Computed values

Compound & Space group & Theory & Calculated direct band gap [eV] \\
\hline
Al$_3$As$_4$Cd$_4$GaO$_4$ & P1 & LDA & 0.357 \\